At the LDA level, B₄NP₂As in No. 8 (remark: doubtful: it includes the strain energy of another functional's geometry) shows a formation energy of -0.26 eV per atom.
According to r2SCAN, Al₅AsTe₄ in No. 71 has a volume of 23.5 Å³ per atom.
At the r2SCAN level, Ca2AgN in Cmcm shows a lattice constant a of 3.566 Å, a lattice constant b of 18.41 Å, a lattice constant c of 4.914 Å, a density of 4.159 g/cm³, a mean distance to the nearest neighbour of 2.503 Å and a shortest distance between two atoms of 2.387 Å.
According to HISS, substitutional titanium on the ruthenium site in RuCuO₄ in No. 30 (1 of 4 replaced) has a largest spin moment on one atom of 1.729 μB.
According to PBEsol+SOC, the (100) surface of PuOBr in P4/nmm (8.1 Å film) has a surface energy of 0.73 J/m².
According to WC, Ca₃Pt₄Ga₂ in No. 12 (remark: doubtful) has a density of states within about 0.2 eV of the Fermi level of 0.468 states/eV per atom.
According to r2SCAN, the (100) surface of NaHgPS4 in I-4 (15.9 Å film) (remark: doubtful: the cells may differ in a second way, such as a distortion that only some of them made, so their differences needn't come from the stated change) has a surface energy of 0.08 J/m².
At the r2SCAN+rVV10 level, the (110) surface of V5Mo3 in P4/mmm (6.4 Å film) shows a work function of 4.89 eV.